Simulation summary

r2SCAN+rVV10 run on ordered Rb2Se0.5S0.5 (R-3m) finished: hole effective mass mh* in the (001) plane = 6.1 m_0, mh* (∥ c) = 7.2 m_0
r2SCAN+rVV10 run on LiAgHg2Br6 (R-3) finished: hole effective mass mh* in the (001) plane = 2.0 m_0, mh* (∥ c) = 3.5 m_0
r2SCAN+rVV10 run on BeN2H6Cl2 (P21/c) finished: hole effective mass at 16° from the normal to the ab plane = 5.1 m_0, mh* (16° from a) = 6.3 m_0, effective hole mass parallel to b = 14 m_0
r2SCAN+U run on MnBi2YO6 (P1) finished: hole effective mass at 4° from the normal to the ab plane = 0.89 m_0, hole eff. mass (17° from [110]) = 3.8 m_0, hole eff. mass (14° from [1−10]) = 8.4 m_0
r2SCAN+rVV10 run on TlLi2PSe4 (I-42m) finished: hole effective mass mh* in the (001) plane = 0.41 m_0, mh* (∥ c) = 0.95 m_0
r²SCAN run on CaSF (Cmce) finished: effective hole mass parallel to b = 0.42 m_0, mh* (∥ c) = 0.44 m_0
r2SCAN+rVV10 run on AgTbBaS3 (C2/m) finished: effective hole mass parallel to b = 0.38 m_0, mh* (∥ c) = 0.74 m_0, effective hole mass mh along the reciprocal axis a* = 17 m_0
r2SCAN+rVV10 run on CaAtF (P4/nmm) finished: hole effective mass mh* in the (001) plane = 0.45 m_0